First-principles data

1. orthorhombic FrUSbO6 in Imma: r2SCAN a-axis hole effective mass 1.3 m₀, b-axis hole effective mass 1.9 m₀, hole effective mass along the c axis 2.1 m₀
2. trigonal Bi2TeSeBr2 in P3m1: r2SCAN+rVV10 hole effective mass in the ab plane 1.1 m₀, hole effective mass along the c axis 1.7 m₀
3. tetragonal NaLaCd2O4 in I4/mmm: r2SCAN hole effective mass in the ab plane 1.4 m₀, hole effective mass along the c axis 0.60 m₀
4. orthorhombic Sr2MgAs2 in Cmc2_1: r2SCAN+rVV10 a-axis hole effective mass 0.63 m₀, b-axis hole effective mass 1.2 m₀, hole effective mass along the c axis 1.5 m₀
5. C5H8N4O in P21/c: r2SCAN+rVV10 hole effective mass at 6° from the a axis 5.9 m₀, hole mass 6° off the ab-plane normal 23 m₀, b-axis hole effective mass 24 m₀
6. triclinic C8H10BaN4O8 in P-1: r2SCAN+rVV10 m*_h (7° off [1−11]) 9.3 m₀
7. V6O5F19 in P1: r2SCAN+U+rVV10 hole effective mass along [110] 6.5 m₀, hole effective mass along [1−10] 15 m₀
8. rhombohedral Rb3Ho3HfS8 in R-3m: r2SCAN+rVV10 hole effective mass in the ab plane 0.58 m₀, hole effective mass along the c axis 11 m₀
9. tetragonal BeSb2O6 in P4_2/mnm: r2SCAN hole effective mass in the ab plane 1.2 m₀, hole effective mass along the c axis 1.9 m₀
10. In7Te10 in R32: r2SCAN+rVV10 hole effective mass in the ab plane 2.7 m₀, hole effective mass along the c axis 2.8 m₀
11. monoclinic Al2Se2BrCl in Cm: r2SCAN+rVV10 hole mass 13° off the bc-plane normal 1.2 m₀, b-axis hole effective mass 2.2 m₀, hole effective mass at 13° from the c axis 2.5 m₀
12. orthorhombic Li3GaAs2 in Ibam: r2SCAN hole effective mass along the c axis 0.33 m₀, a-axis hole effective mass 0.45 m₀, b-axis hole effective mass 1.1 m₀